Formula	System	Theory	Remark	Result
SiCl adsorbed on O-precovered (11.8 nm⁻²) Si-terminated Mo3Si(110)	surface cell area 1.35 nm²	rev-vdW-DF2	the surface itself rearranges; the layer rearranges into a higher form than its reference, and a lower one may exist; an adsorbed state may be short-lived; the layer has a lower arrangement that the search missed	net QTAIM charge on the adsorbate -0.13 e; change in surface work function after adsorption 0.09 eV; upper end of the adsorbate's harmonic vibrational spectrum 564 1/cm
SiH2Cl2 on the Si-terminated (111) facet of TiSi2 (C54 structure) after preadsorption of 1.7 C6H6 per nm²	surface cell area 1.82 nm²	rev-vdW-DF2	it may split as it lands	net QTAIM charge on the adsorbate -0.71 e; change in surface work function after adsorption 0.42 eV; upper end of the adsorbate's harmonic vibrational spectrum 2067 1/cm
SiH3SiHSiH3 adsorbed on Ni/Si-terminated NiSi(111) precovered with 2.6 PF3 per nm²	1.16 nm² cell	rev-vdW-DF2	-	net QTAIM charge on the adsorbate 0.14 e; change in surface work function after adsorption -0.10 eV; upper end of the adsorbate's harmonic vibrational spectrum 2198 1/cm
N2O on the bare AlN(10-10) surface	adsorbed without dissociation, 1.08/nm²	r²SCAN+rVV10	-	net atoms-in-molecules (Bader) charge on the adsorbate -0.96 e; adsorption-induced vacuum level shift 0.91 eV
HfCp(NMe2)3 adsorbed on bare β-Si3N4(0001)	coverage 0.67 per nm², intact	r²SCAN+rVV10	partly dissociated, with a bond stretched by over 18%; the surface is metastable, as it has a lower form; at best metastable, as a reacted form is lower in r2SCAN+rVV10	net atoms-in-molecules (Bader) charge on the adsorbate -0.24 e; adsorption-induced vacuum level shift -1.34 eV
NO(ad) on a Rh(111) slab preloaded with 1.9 acac ligands per nm²	1.57 nm² cell, acac: acetylacetonate	rev-vdW-DF2	-	net QTAIM charge on the adsorbate -0.51 e; change in surface work function after adsorption 0.10 eV; upper end of the adsorbate's harmonic vibrational spectrum 1464 1/cm
N2 on non-crystalline HfO2 with 6.7 F per nm²	adsorbed without dissociation, 0.84/nm²	r²SCAN+rVV10	one small patch, and a learned potential made the glass; the surface is metastable, as it has a lower form	net atoms-in-molecules (Bader) charge on the adsorbate 0.03 e; adsorption-induced vacuum level shift -0.24 eV
CH3CH(CH3)OH on O/Mo(110) at an O precoverage of 10.7 atoms/nm²	surface cell area 1.12 nm²	rev-vdW-DF2	the layer has a lower arrangement that the search missed	net QTAIM charge on the adsorbate 0.12 e; change in surface work function after adsorption -1.12 eV; upper end of the adsorbate's harmonic vibrational spectrum 3443 1/cm
CH2C(CH2)NH2* on Si-terminated NiSi2(111) precovered with 15.6 Si*/nm²	surface cell area 1.15 nm²	rev-vdW-DF2	the surface itself rearranges; the layer rearranges into a lower form than its reference	net QTAIM charge on the adsorbate -0.65 e; change in surface work function after adsorption -1.34 eV; upper end of the adsorbate's harmonic vibrational spectrum 3400 1/cm
CH2CH2OH adsorbed on Ru(0001) precovered with 1.3 dmpd per nm²	1.59 nm² cell, dmpd: 2,4-dimethylpentadienyl	rev-vdW-DF2	-	net QTAIM charge on the adsorbate -0.30 e; change in surface work function after adsorption -0.23 eV; upper end of the adsorbate's harmonic vibrational spectrum 3505 1/cm
SiH3CH3 on Si-terminated IrSi(011) (cell axes b < a < c) pre-covered with 7.6 Si/nm²	surface cell area 1.57 nm²	rev-vdW-DF2	-	net QTAIM charge on the adsorbate -0.03 e; change in surface work function after adsorption -0.10 eV; upper end of the adsorbate's harmonic vibrational spectrum 3020 1/cm
PtF6 adsorbed on Si-terminated PtSi(011) (axes b < a < c) precovered with 17.7 Pt per nm²	1.58 nm² cell	rev-vdW-DF2	-	net QTAIM charge on the adsorbate -1.33 e; change in surface work function after adsorption 1.62 eV; upper end of the adsorbate's harmonic vibrational spectrum 618 1/cm